Simulation summary

Compound  Symmetry  Case  Theory  Remark  E_vac − E_CBM [eV]
PtSSe  P-3m1  sheet, 3 layers  LDA  doubtful  4.70
YLuO3  R3c  (11-20) surface, 11.4 Å film  HSE06  -  1.86
Cs2BaI4(001) surface  C2/m  slab thickness = 9.3 Å  HSE12  -  1.50
Mg2Cd3Se3Te2  R3m  (11-20) surface, 6.6 Å film  HSE06  -  3.52
pyrite-type MgTe2(110) surface  -  slab thickness = 5.0 Å  PBEsol  -  3.94
BaMgAsF  -  (100) thin film, roughly 11 angstroms thick, using the ordered phase's crystallographic axes  HISS  -  2.17
IrIn2BiO8(010) surface  Cmmm  slab thickness = 6.9 Å  r2SCAN+rVV10  not the ground state  6.19
NaAuSe2  P21/c  (010) surface, 8.4 Å film  PBEsol  -  4.43
HfPtSe2Te2  Cm  2D slab, layer count 2  BEEF-vdW  doubtful  5.08
BaHfWN4  P21/m  (100) surface, 10.8 Å film  PBEsol  -  3.41
ordered In0.75Ga0.25Se0.75S0.25  Pmc2_1  2D slab, 1L  rVV10  -  4.78
SrGeF  R-3m  (11-20) surface, 8.1 Å film  PBEsol  -  2.92
BeCd2ZnS4(11-20) surface  R3m  slab thickness = 3.8 Å  HSE06  -  3.23
MgHfAs2  -  (11-20) thin film, slab thickness of about 8 Å, indexed in the ordered cell, As atoms nearest the surface replaced with P  TASK  -  3.62
Zr2TiSe6  P-31m  sheet, 1 layer  r²SCAN  -  5.29
ordered PtS1.5Se0.5  -  2D slab  r²SCAN  -  4.57
Rb2LiTiCl6(10-10) surface  P-3m1  slab thickness = 12.1 Å  HSE12s  -  2.44
Sn2TeSe6  -  neutral Te on the Sn site in a sheet, 27-atom host supercell  r2SCAN+D3(BJ)  -  4.96
Cs2In2As2O(010) surface  C2/m  slab thickness = 6.5 Å  AM05  -  2.57
MgCdZnSe3(11-20) surface  P3m1  slab thickness = 8.3 Å  HSE06  -  3.63
ordered Ge0.25Si0.75(100) surface  P-4m2  13.6 Å thick hydrogen-passivated film  r²SCAN  -  3.60
VAlF5(001) surface  Immm  slab thickness = 7.6 Å  r²SCAN  -  4.39
ZnPSeS2  C2/m  sheet, 2 layers  mTASK  -  2.80
BeZnS2  Pna21  (100) surface, 6.2 Å film  PBEsol  -  3.14